Al<sub>2</sub>Cu (space group I4/mcm), freestanding 3.11-nm-thick (110)-oriented thin film, 29-layer slab, Al-terminated on both sides, outermost Al–Al interlayer spacing 1.35 Å before relaxation, ordered H adlayer on the top surface at 4.9 atoms/nm², transport along [001] at 300 K / DFT-r2SCAN (remark: not checked against measurements) / conductance per unit width in the ballistic limit (Fermi energy shifted by -0.2 eV) 28.0 G₀/nm / conductance per unit width in the ballistic limit (Fermi energy shifted by -0.1 eV) 29.7 G₀/nm / conductance per unit width in the ballistic limit (Fermi energy shifted by +0.1 eV) 28.8 G₀/nm / conductance per unit width in the ballistic limit (Fermi energy shifted by +0.2 eV) 28.6 G₀/nm
interstitial H near the interfaces of the Hf<sub>0.5</sub>Zr<sub>0.5</sub>O<sub>2</sub>/SiO<sub>2</sub> stack on Si(001), 0.7 Angstrom into the amorphous SiO<sub>2</sub> layer from interface 2, the first SiO<sub>2</sub>–Hf<sub>0.5</sub>Zr<sub>0.5</sub>O<sub>2</sub> interface, bonded to 1 O at charge +1, to 1 Hf at charge -1 / TASK (remark: one site in one model; the H stays a proton, with its electrons on the stack's own atoms; its depth differs with its charge; the same calculation in HSE06 missed its lab check) / Hubbard U of the defect level, U_eff, with q = 0 as the middle charge state -4.71 eV
non-crystalline Si<sub>4</sub>O<sub>5</sub>N<sub>2</sub>, reaction Si-O + H2 → Si-H + H-O of one molecule with one Si-O bond, one site chosen for a low TS energy: bond length 1.69 Å, Si under attack bound to 3 N and 1 O, departing O bound to 2 Si, ∠Si–O–Si = 94° / r2SCAN+rVV10 (remark: this method missed its lab check on reaction energies; a learned potential made the glass) / reaction Gibbs energy at 25 °C and 1 bar partial pressure of each gas 0.49 eV / reaction Gibbs energy at 400 °C and 1 bar partial pressure of each gas 0.95 eV / reaction Gibbs energy at 900 °C and 1 bar partial pressure of each gas 1.57 eV
amorphous In-Zn oxide (In:Zn = 1:5), O atom (bonded to 4 Zn at 1.90 to 2.07 Å), defect-free, quenched sample 3 / HSE06 on r2SCAN geometries (remark: such values missed their lab check; a learned potential made the glass) / ¹⁷O quadrupolar coupling constant C_Q 1.50 MHz
HCOOH* → COOH* + H* on Ru(10-15) with 1.2 chd per nm², 1.69 nm² cell, chd: 1,3-cyclohexadiene / RPBE//rev-vdW-DF2 (remark: the saddle is mainly another motion than the bond's breaking) / activation energy (E<sub>a</sub>) relative to the adsorbed reactant state 0.07 eV / reverse barrier height, E<sub>b</sub>,rev, from products at infinite separation on the surface 0.83 eV
fluorinated monoclinic HfO<sub>2</sub>(-111) surface with 18.3 F atoms per nm², recoil ejection of HfF from the surface, outward-normal kick to the whole HfF group incl. shared ligands, 3 Hf-O, 3 Hf-F and 1 F-Hf bonds to the surface, Hf 2.23 Å below the highest atom, 1.31 nm² cell, 0 K / DFT-r2SCAN / average net atomic charge (Bader) per F atom bonded to it before the recoil is applied -0.76 e / average net atomic charge (Bader) per Hf atom bonded to it before the recoil is applied 2.74 e / average net atomic charge (Bader) per O atom bonded to it before the recoil is applied -1.27 e
aqueous conversion of [Bi(H3SiO4)(OH)(H2O)5]⁺ (distorted pentagonal bipyramidal, singlet, ligand bound by 1 O, protonated at O ×3) to [Bi(H3SiO4)(OH)(H2O)4]⁺ (pentagonal pyramidal, singlet, ligand bound by 1 O, protonated at O ×3), balanced by liquid water; ligand, in any protonation state: silicate / PBE0-D3(BJ)/SMD//B3LYP-D4 with no outer waters (remark: not checked against measurements) / Gibbs energy change under standard-state conditions at 25 °C -11.3 kJ/mol
the transition state of the gas-phase protolysis MoHCp(CO)3 + HCl → MoHCl(CO)3 + CpH, singlet path / ωB97X-D3(BJ) / incipient H–C bond distance 1.74 Å / Mayer bond order of the developing hydrogen–carbon bond 0.17
cubic Sc2O3 (space group Ia-3), Mg on Sc's site, on the Sc site with 6 O neighbours at a mean 2.12 Å, net spin 1 μB at charge 0 and 0 μB at charge -1, in a metastable form at charge -1 / DFT-r2SCAN (remark: the same atoms are lower as another defect; such energies were too low in their lab check) / vertical PL energy, conduction band electron captured by the defect at q = 0 3.36 eV / vertical absorption energy for exciting a valence band electron to the defect at charge 0 1.08 eV
single Ru-for-Si substitution 5.4 Å under the terminating Sc plane of ScSi(010), b > a > c / BEEF-vdW on rescaled rev-vdW-DF2 geometries (remark: the same calculation in rev-vdW-DF2 missed its lab check on pure metals; run without spin, though it may be magnetic) / E<sub>f</sub>(Ru_Si) with respect to solid Ru and Si 1.29 eV
aqueous [Zn(C<sub>5</sub>H<sub>10</sub>NO<sub>2</sub>S)(H<sub>2</sub>O)<sub>3</sub>]⁺ ion, octahedral, singlet, ligand bound by 1 amine N, 1 carboxyl O and 1 thioether S; ligand, in any protonation state: L-methioninate / B3LYP-D4/C-PCM with no outer waters / oxygen–hydrogen bond length for the most positive hydrogen 0.971 Å / zero-point energy (ZPE) 603.9 kJ/mol / coordination number of Zn 6
antipolar orthorhombic (Pbca) ZrO2 with Lu on 6.25% of the cation sites and compensating vacancies on 1.56% of the O sites, clamped to the polar phase's (111) plane at 0% biaxial strain, in its own lowest orientation, one quasi-random Zr30Lu2O63 cell / DFT-r2SCAN (remark: not checked against measurements) / energy relative to the polar o-phase (Pca2_1) film -6.2 meV per formula unit
amorphous Ga-Zn oxide (Ga:Zn = 1:5), O atom (bonded to 1 Ga and 2 Zn; to 1 Ga and 3 Zn without the defect; 3.67 Å from the defect) at interstitial H (charge +1; as a hydroxyl; nearest metals Zn at 2.4 Å, Zn at 2.4 Å, Zn at 2.5 Å, Zn at 2.6 Å and Zn at 2.8 Å) / DFT-r2SCAN (remark: not checked against measurements; a learned potential made the glass; includes a lasting rearrangement of the glass; without the cell's charged background, about 0.2 eV higher per unit of positive charge; with the core hole its sign may differ) / O 1s XPS binding energy shift (initial-state approximation) referenced to the mean of all O sites in the defect-free film -0.43 eV / initial-state O 1s core-level shift (CLS) from the same atom's binding energy in the pristine structure -0.22 eV
first intermediate in the aqueous cleavage of the Si-N bond of Si(NH2)F2-NHSiH3 (a cluster model of silicon nitride) by OH⁻ with N(CH3)4⁺, 3 further explicit waters, etchant at 1 mol/L, its parts already together, associative path; at this point: adduct / ωB97M-V/SMD//B3LYP-D4 / WBI(Si–N_leaving) 0.74 / charge of the central Si in Knizia's intrinsic atomic orbital scheme 1.85 e / IAO-derived partial atomic charge on the N being displaced -1.18 e / Si-O Wiberg bond order (new bond) 0.66
amorphous multicomponent oxide with In, Ga and Zn cations in a mole ratio of 1:4:1, O atom (bonded to 1 In and 2 Ga at 1.82 to 2.18 Å), quenched sample no. 8, free of defects / DFT-r2SCAN (remark: such values missed their lab check; a learned potential made the glass) / ¹⁷O quadrupolar coupling constant C_Q 5.20 MHz / asymmetry parameter η of the electric field gradient tensor 0.30
N at a Σ = 19 (116)[1-10] symmetric tilt GB in body-centred cubic W, optimal segregation site, A = 0.62 nm² per solute atom / DFT-r2SCAN / distance from the N solute to the nearest W atom 2.05 Å / net Bader charge of the N solute -1.53 e / nitrogen solute atomic volume from Voronoi analysis 11.9 Å3
Si dangling bond (backed by two O and one Si) with Al in place of the Si near the interface of SiO2 on Si0.75Ge0.25(110) strained to Si, 1.4 Å deep in a-SiO<sub>2</sub>, measured from interface 1 / DFT-HSE06 (remark: one site in one model) / total spin magnetic moment (q = 0) 0.00 μ_B / nearest-neighbor distance of the Al atom, to O, charge state 0 1.686 Å / IAO partial charge on Al (charge state 0) 1.16 e
amorphous multicomponent oxide with In, Ga and Zn cations in a mole ratio of 2:1:3, O atom (bonded to 2 Ga and 1 Zn; to 2 Ga and 2 Zn without the defect; 2.57 Å from the defect) at an O vacancy (charge 0; the missing O was bonded to 1 In, 1 Ga and 2 Zn; nearest metals Zn at 1.6 Å, Zn at 1.6 Å, In at 2.0 Å, Ga at 2.3 Å and Zn at 3.3 Å) / DFT-r2SCAN (remark: such values missed their lab check; a learned potential made the glass) / ¹⁷O quadrupolar coupling constant C_Q 5.15 MHz / asymmetry parameter η of the electric field gradient tensor 0.56
C-type Y<sub>2</sub>O<sub>3</sub>, point defect Ge<sub>Y</sub>, charge 0, spin 1/2, on the Y site with 6 O at a mean 2.28 Å, about C3 symmetry, nucleus: Ge with 3 O at 1.89 Å, part of the defect and with the most spin / DFT-HSE06 (remark: this charge is never the stable one; the isotropic part lacks core polarization) / ⁷³Ge A-tensor principal component with the smallest absolute value -937 MHz / ⁷³Ge hyperfine principal value A<sub>2</sub> (ordered by magnitude) -937 MHz / ⁷³Ge A-tensor eigenvalue of largest magnitude -980 MHz
Cl-modified a-InGaZnO<sub>4</sub> (O → 2 Cl, 0.9 per nm²), initially bare, recoil ejection of ZnCl from the surface, outward-normal kick to the whole ZnCl group incl. shared ligands, 2 Zn-O, 1 Zn-Cl and 1 Cl-Zn bonds to the surface, Zn 1.37 Å below the highest atom, 1.16 nm² cell, 0 K / DFT-r2SCAN (remark: not checked against measurements; a learned potential made the glass) / neutral ZnCl removal energy at frozen geometry 6.66 eV
Ni (space group Fm-3m), under uniaxial tension along [111], all other stress components relaxed / DFT-PBEsol (remark: past the first instability in PBEsol) / lateral strain in the [1-10] direction at 30% elongation -3.3 %
RhCl(PF3)2* on O-precovered Rh(111), 10.2 O nm⁻², lateral cell area: 1.57 nm² / optB88-vdW//rev-vdW-DF2 (remark: the same calculation in rev-vdW-DF2 missed its lab check on clean surfaces) / energy of adsorption (negative = exothermic) -2.42 eV
CHOH(ads) on Ir(211) with an initial acetylacetonate coverage of 1.6 per nm², 1.82 nm² cell, acac: acetylacetonate / optB88-vdW//rev-vdW-DF2 (remark: the same calculation in rev-vdW-DF2 missed its lab check on clean surfaces; the layer has a lower arrangement that the search missed; the search may have missed a lower arrangement of the layer; the clean surface's cell may differ in width) / ΔE<sub>ads</sub> relative to the clean surface (positive = weaker adsorption) -0.01 eV
HCOOH adsorbed on Mo(110) precovered with 7.1 CO per nm², 1.12 nm² cell / rev-vdW-DF2 / net Bader charge of the adsorbate -0.81 e / ΔΦ<sub>ads</sub> -0.48 eV / highest harmonic vibrational frequency of the adsorbate 3180 1/cm
silicon (001) (clean, 2x1 reconstruction), band of the symmetric Si-Cl stretch of Cl bonded to Si (mixed with the Si-Si stretch of Si bonded to three Cl and Si; the higher in wavenumber of 2 such; one mode per cell) at the reacting site after the step SiHCl3(g) → SiCl3* + H* (at the two atoms of one dimer (bare Si and bare Si)), lateral cell size 2.4 nm² / rev-vdW-DF2 (remark: the product may have lower forms) / vibrational frequency in the harmonic approximation 522 1/cm
SiFI3 adsorbed on Co/Si-terminated CoSi2(110) / optB88-vdW//rev-vdW-DF2 (remark: the same calculation in rev-vdW-DF2 missed its lab check on binding energies) / free energy of adsorption with harmonic vibrational contributions at 200 °C and 10 Pa 0.25 eV / free energy of adsorption with harmonic vibrational contributions at 300 °C and 10 Pa 0.52 eV / free energy of adsorption with harmonic vibrational contributions at 400 °C and 10 Pa 0.78 eV
CdTe (space group F-43m), fully relaxed (110)[001] shear deformation / DFT-PBEsol / shear force per unit deformed area at 1.4% shear strain 0.28 GPa / shear force per unit deformed area at 3.5% shear strain 0.70 GPa / shear force per unit deformed area at 7% shear strain 1.39 GPa / shear force per unit deformed area at 10.5% shear strain 2.09 GPa / shear force per unit deformed area at 14% shear strain 2.79 GPa / shear force per unit deformed area at 17.5% shear strain 3.49 GPa
rutile TiO<sub>2</sub>, point defect Hg<sub>Ti</sub>, charge -1, spin 1/2, about Ci symmetry, nucleus: O with 2 Ti at 1.83 to 1.86 Å and 1 Hg at 2.31 Å, 2.31 Å from the atom with the most spin, mean of 2 alike / r2SCAN on HSE06 geometries (remark: this charge is never the stable one; in a test radical the isotropic part was over 25% off the all-electron value) / isotropic hyperfine interaction with the oxygen-17 nucleus -2.88 MHz / anisotropic ¹⁷O hyperfine coupling constant b (A∥ = a + 2b) -5.65 MHz
MFM capacitor at V = 0 (film: Pca21 ZrO<sub>2</sub> (111), both electrodes: Ru (0001)), 6 cation planes thick, hcp Ru strained to fit the film, abrupt single-domain model, polarization counted from cubic fluorite, with 1/2 F added for each outermost cation at its top interface, polarized away from the top interface / PBEsol on r2SCAN+rVV10 geometries (remark: not checked against measurements) / electric field across the film thickness (negative when opposing the polarisation) 1.2 MV/cm
Ta (space group Im-3m), N trapped at a vacancy, vacancies in equilibrium, under 1 bar each of NH3 and H2, if no compound forms / DFT-r2SCAN (remark: not checked against measurements; beyond the dilute limit, so only a formal value) / log10 of the nitrogen solubility (atoms per host atom) at 400 °C -1.0 / log10 of the nitrogen solubility (atoms per host atom) at 800 °C 0.5
pristine Co(0001) surface, reaction NH3 → NH2* + H* (dissociative adsorption), 0.84 nm² slab cell / transition-state theory on r2SCAN+rVV10 (remark: this method missed its lab check on barriers) / log10 k (s⁻¹) for barrier crossing from the adsorbed state, 400 °C 5.7
a single Ti adatom at an A step (with a square microfacet) of Os(0001) / DFT-PBEsol (remark: the same calculation in r2SCAN+rVV10 missed its lab check on barriers) / upper-terrace surface diffusion activation energy, hop mechanism 0.399 eV / activation energy for adatom hopping along the foot of the step 0.838 eV / E<sub>hop</sub> for descent over the step (from the upper edge) 0.697 eV / additional step-edge barrier for hopping down, taken as descent saddle energy minus terrace saddle energy 0.593 eV / push-out barrier for step descent, from the upper edge 1.052 eV / Schwoebel barrier for exchange at the step edge (descent saddle less terrace saddle) 0.948 eV